Within HSE06, N on O's site next to Si on Hf's site in HfSiO4 (I41/amd) (in its lowest form at each charge) (remark: the supercell may bias an open shell's anisotropy; a charge isn't stable at this strain; not checked against measurements) is found to have a transition level above the valence band top at +1% strain under uniaxial stress along [100] in the most favourable orientation (+1/0) of 2.528 eV.